Simulation summary

r²SCAN gives CrNiPt (space group Imm2) a formation enthalpy of -0.21 eV atom⁻¹.

PBE+U predicts that NaFe$_{2}$OF$_{5}$ (space group Imm2) has a mass density of 3.43 g/cm^3.

r²SCAN+rVV10 predicts that the cesium protactinium sulfide CsPaS$_{3}$ (space group R-3m) has a net magnetization of 0.00 μB per atom.

r²SCAN+rVV10 gives LaTeI (space group Pmmn) a cell volume per atom of 43.0 A^3/atom.